Calculated properties

According to DFT-PBE, Ni6GeSi2 [P-62m, #189] has a theoretical bandgap energy of 0.0 eV.
At the DFT-PBE level, VTiGe2Si2 [F222, #22] (uniaxial strain ε = -1.6% along [100]) shows a theoretical bandgap energy of 0.0 eV.
According to HSE06@PBE, BaCaZr2O6 [P4/mmm] has a theoretical bandgap energy of 5.1 eV.
In experiments on Nb (Im-3m), the band gap is 0 eV (a metal, no gap). According to optB86b-vdW, Nb [Fm-3m, #225] has a theoretical bandgap energy of 0.0 eV.